Calculated properties

## LuDyFe4 (space group F-43m, #216), ε_biax = -1.2% in the (001) plane
DFT-PBEsol results
theoretical band gap: 0.00 eV

## TiSnS3Se (space group P3m1), +0.8% biaxial strain in the (0001) plane
rev-vdW-DF2 results
theoretical band gap: 0.00 eV